First-principles data

HSE06 gives GeS₂ [P4₂/nmc, no. 137] a computed band gap of 2.26 eV. As measured, GeS2 (amorphous) has an optical gap of 3.07 eV.

HSE06 gives ordered Hg₀.₅Cd₀.₅At₂ [P4̄m2, no. 115] a computed band gap of 1.48 eV.

HSE06 gives Na2IrCuH6 [P-3m1] a computed band gap of 2.54 eV.

r2SCAN+rVV10 gives Rb₇ZrP₄ [Pmn2₁, no. 31] a computed band gap of 0.00 eV.